| formula | case | theory | remark | core-level shift (CLS) of N 1s from its mean binding energy at interior sites of the GaN [eV] | initial-state shift ΔE_B of the N 1s level relative to its mean in the interior of the GaN [eV] | N 1s binding-energy shift due to final-state effects (reference: average line inside the GaN) [eV] |
|---|---|---|---|---|---|---|
| commensurately strained Al0.25Ga0.75N on (0001) GaN | N atom (bonded to 4 Ga at 1.95 Å; 1.0 Å into the Al0.25Ga0.75N from the interface at the Ga face (0001) of GaN) in a stack | PBEsol ΔSCF on HSE06 geometries | atoms' shifts narrowly missed their lab check; one small model of the interface; the alloy is an ordered stand-in; includes this model's interface dipole | 0.02 | 0.01 | 0.01 |